Simulation summary

- a-Ga-Zn-O (cation ratio Ga:Zn = 1:5), Zn atom (bonded to 3 O; to 4 O without the defect; 2.11 Å from the defect) at an O vacancy (charge 0; the missing O was bonded to 2 Ga and 1 Zn; nearest metals Ga at 1.5 Å, Ga at 1.5 Å, Zn at 2.1 Å, Zn at 3.0 Å and Zn at 3.4 Å): HSE06 on r2SCAN geometries (remark: such values missed their lab check; a learned potential made the glass) ⁶⁷Zn quadrupolar coupling constant C_Q 40.2 MHz
- a-InGaZnO₄, Zn atom (bonded to 5 O; 3.26 Å from the defect) at an O vacancy with one H 2.3 Å away (charge +1; as H on metal; the missing O was bonded to 1 In, 1 Ga and 2 Zn; the metals nearest to the vacant site are Ga at 2.0 Å, Zn at 2.2 Å, Zn at 2.4 Å, In at 3.0 Å and Ga at 3.1 Å): HSE06 on r2SCAN geometries (remark: such values missed their lab check; a learned potential made the glass) ⁶⁷Zn quadrupolar coupling constant C_Q 16.3 MHz